Calculated properties

Crystal & Space group & Functional & Formation energy [eV/atom] \\
\hline
Ta₂V₃Sn & P6₃/mmc & r²SCAN & -0.1 \\